| Formula | Symmetry | System | Functional | Remark | Result |
|---|---|---|---|---|---|
| Si3H | P-3m1 | sheet, 2 layers | rev-vdW-DF2 | - | directional harmonic mean hole mass ⟨1/m_h*⟩⁻¹ 0.219 m₀ |
| α-MgCl₂ | - | two-dimensional structure, 3 layers | GLLB-SC | - | directional harmonic mean hole mass ⟨1/m_h*⟩⁻¹ 6.288 m₀ |
| Sn₂PtSSe₅ | Cm, #8 | - | DFT (PBE) | - | directional harmonic mean hole mass ⟨1/m_h*⟩⁻¹ 0.353 m₀ |
| MgTaVO6 | Amm2 | - | PBE+U | doubtful | directional harmonic mean hole mass ⟨1/m_h*⟩⁻¹ 3.334 m₀ |
| AlInGaB₃N₃P₃ | P3, #143 | - | DFT (PBE) | - | directional harmonic mean hole mass ⟨1/m_h*⟩⁻¹ 0.426 m₀; highest zone-center phonon frequency of the computed cell 854.4 cm-1; ΔE_mix vs. P31m Al₂GaB₃N₃P₃ and P31m In₂GaB₃N₃P₃ -7.527 meV per atom |
| Mo2S3Te | Cm | sheet, 2 layers | DFT-LDA | - | directional harmonic mean hole mass ⟨1/m_h*⟩⁻¹ 1.873 m₀ |
| In₄Ga₂Se₅S | Cm, #8 | - | PBE+D3(BJ) | - | directional harmonic mean hole mass ⟨1/m_h*⟩⁻¹ 0.168 m₀ |
| ordered CdS₀.₅Se₀.₅ | P3m1, #156 | - | PBEsol+D3(BJ) | - | directional harmonic mean hole mass ⟨1/m_h*⟩⁻¹ 0.203 m₀ |